Computed values

Calculations on La on Si's site paired with one Si vacancy in LaSi2 (space group I41/amd) with PBEsol + transition-state theory with r2SCAN vibrations (remark: the same calculation in r2SCAN missed its lab check on diffusion in compounds) yield a base-10 logarithm of the point-defect diffusivity (cm²/s) at 300 °C for migration within the basal plane of -23.8. Calculations on a single Si vacancy at the mixed Si/Zr-terminated ZrSi(111) surface (CrB type) (most stable bulk-truncated termination) with RPBE + transition-state theory with r2SCAN vibrations (remark: the same calculation in r2SCAN missed its lab check on pure metals' adatoms) yield a log10 D<sub>defect</sub> (cm²/s) at 300 °C, ∥ [1-10] of -26.4, a log₁₀ δD (surface mass transport, cm³/s, 100 °C, along [1-10], stoichiometric) of -75.5, a log₁₀ δD (surface mass transport, cm³/s, 300 °C, along [1-10], stoichiometric) of -52.2 and a log₁₀ δD (surface mass transport, cm³/s, 400 °C, along [1-10], stoichiometric) of -45.7. Calculations on a gold vacancy defect in AlAu (space group P2<sub>1</sub>/m, No. 11) (β = 92°) with r2SCAN + transition-state theory with r2SCAN vibrations (remark: this method missed its lab check on diffusion in compounds; a lower path may exist) yield a lg D of the migrating defect in the [010] direction (b axis), D in cm² s⁻¹, 300 °C of -9.9. Calculations on interstitial W in W5Si3 (space group I4/mcm) with PBEsol + transition-state theory with r2SCAN vibrations (remark: the same calculation in r2SCAN missed its lab check on diffusion in compounds; its lowest form is W on Si's site plus Si interstitial; a lower path may exist) yield a log10 D<sub>d</sub> ∥ c (defect diffusivity in cm²/s, T = 300 °C) of -22.6.